Computed values

Crystal	Case	Theory	Normal component of the GaCl kinetic energy after 17.08 fs [eV]	Normal component of the GaCl kinetic energy after 36.2 fs [eV]	Normal component of the GaCl kinetic energy after 57.67 fs [eV]	Normal component of the GaCl kinetic energy after 87.1 fs [eV]	Normal component of the GaCl kinetic energy after 122.82 fs [eV]	Normal component of the GaCl kinetic energy after 185.34 fs [eV]
bare GaAs(110) + 1.5 Cl/nm²	recoil ejection of GaCl from the surface, recoil: 5.022 eV to whole GaCl, direction: outward normal, Ga-As bonds to surface: 3, depth of group's Ga below highest atom: 1.79 Å, cell: 1.35 nm², temperature: 0 K, one trajectory	r2SCAN molecular dynamics	4.50	3.42	2.32	1.32	0.63	0.19